1. Lu2Si2O7 (C2/m), +3% biaxial strain in the (001) plane, other dimensions held: GGA-PBE (remark: doubtful) reciprocal of the direction-averaged inverse hole effective mass 2.132 mₑ, strain-induced change in total energy 22.22 meV per atom
2. γ-MoC (P-6m2), at 10 GPa: PET-MAD-S 1.6 (machine-learned potential) V/N 10 A^3/atom
3. Pd (Fm-3m): GGA-PBEsol density of states N(E) averaged over approximately EF ± 0.2 eV 2.144 states/eV per atom, ⟨vF⟩ 2.951 10⁵ m/s
4. C2Co3Mg2Pd3 (P-4m2, no. 115): GGA-PBEsol V/N 12 A^3/atom
5. Mn (Im-3m, no. 229): GGA-PBE density of states N(E) averaged over approximately EF ± 0.2 eV 1.981 states/eV per atom, ⟨vF⟩ 2.935 10⁵ m/s, near-EF spin polarization 36.50 %, maximum local spin moment 0.632 μB [experiment: Mn (γ): ordered moment = 2.4 μB (for Mn, antiferromagnetic)]
6. CoLiO4Os (P4122, no. 91): PBE+U V/N 11 A^3/atom
7. Ag2AlPd (P3m1, no. 156), at 2.5 GPa: LAK density of states N(E) averaged over approximately EF ± 0.2 eV 0.348 states/eV per atom
8. Al3GaMg2O8 (C2/m, no. 12): GGA-PBE (remark: doubtful) reciprocal of the direction-averaged inverse hole effective mass 1.099 mₑ
9. Pb4S5Sb2Te2 (R-3m, no. 166), -2.4% uniaxial strain along [1-100]: r²SCAN+rVV10 reciprocal of the direction-averaged inverse hole effective mass 0.134 mₑ, strain-induced change in total energy 3.327 meV per atom, stress along the uniaxial loading direction (positive for tension) -1.591 GPa
10. Hf3NbO8 (Pm-3m, no. 221): PBE+U (remark: doubtful) density of states N(E) averaged over approximately EF ± 0.4 eV 0.332 states/eV per atom
11. AgNi (P4/mmm, no. 123): DFT-LDA ⟨vF⟩ 2.722 10⁵ m/s, maximum local spin moment 0.211 μB
12. Hf2Ti3O10 (R-3m): GGA-PBE V/N 10 A^3/atom
13. SnSiO4 (C2): HSE06@PBE calculated Eg^dir 4.519 eV
14. Ag3Cu5O4 (Cm), +3% biaxial strain in the (001) plane, other dimensions held: GGA-PBEsol (remark: doubtful: the gap is so narrow that the bands may be inverted) electron effective mass m* 0.92 mₑ
15. GdIr4Mg (F-43m, no. 216): GGA-PBEsol mass per unit volume 15.47 g/cm³, nearest-neighbor distance averaged over all atoms 2.769 Å, lattice parameter a 7.418 Å, mean distance between the iridium site and the 6 closest atoms 2.623 Å
16. GeS, two-dimensional (2D) nanosheet, -0.75% uniaxial strain along a shortest lattice vector: GGA-PBE (remark: doubtful) b 4.567 Å